monoclinic-phase HfO2(-111) without adsorbates, recoil ejection of Hf from the surface, kick 25° from the outward normal at a random open azimuth to the Hf atom, which has 6 Hf-O bonds to the surface and lies 0.91 Å below the highest atom, 1.31 nm² cell at 0 K / PBEsol on r2SCAN geometries (remark: not checked against measurements) / rigid dissociation energy for loss of neutral Hf (no atoms relaxed) 24.70 eV